Simulation summary

r²SCAN run on rhombohedral Sn2PdSr (space group R-3m), 119Sn Mössbauer resonance finished: δ(Sn) relative to CaSnO3 or SnO2 = 1.99 mm/s, Sn Mössbauer ΔEQ = 0.05 mm/s, EFG tensor eigenvalue Vzz for Sn = -0.57 ×10²¹ V/m², asymmetry parameter η of the Sn EFG tensor = 0.00
r²SCAN run on monoclinic Pb4KO8 (space group Cm) finished: mean atomic volume = 16.3 Å3/atom
r²SCAN run on Hf8C4N (space group R-3m) finished: wavelength at the reflectance minimum = 540 nm, reflectance at the local minimum of the reflection spectrum = 43 %
r²SCAN run on FeNi2Cu (space group Pmmm) finished: plasma energy ħω_p = 6.58 eV, r.m.s. Fermi speed = 5.91 ×10⁵ m/s, bulk resistivity × electron mean free path = 7.93 ×10⁻¹⁶ Ω m², min. plasma freq. = 5.83 eV, Drude plasma energy (maximum over directions) = 7.28 eV, ρ × λ (best axis) = 5.58 ×10⁻¹⁶ Ω m²